Calculated properties

Crystal, Symmetry, System, Method, Remark, Electron band mass [mₑ]
Ca3Hf2O12Sn2Sr, P-4, -, DFT-PBEsol, -, 0.39
MgO4Sn3, Pmm2, -, DFT (LDA), -, 0.39
ordered MoS0.5Se1.5, P21/m, "sheet, 1 layer", GLLB-SC, -, 0.58
GeO8SiSn2, P3, -, PBE+D3, -, 0.51
B3P2As, I-4m2, -, GLLB-SC, -, 0.33
Be2ZnF6, C222, -, DFT-r2SCAN, -, 0.77
Cu6Ga2In3O12Sc, P-31m, -, DFT-PBEsol, -, 0.50
KPd3RbTe4, Fdd2, -, WC, -, 0.51
ordered WSe1.5S0.5, Cm, "sheet, 1 layer", DFT-r2SCAN, -, 0.35
PtS2, P-3m1, "sheet, 4 layers", DFT (LDA), doubtful: the gap is so narrow that the bands may be inverted, 0.37
GeHf2O8Si, Cm, -, DFT-PBE, -, 0.76
Na3Cl2I, P-3m1, -, DFT-PBEsol, -, 0.36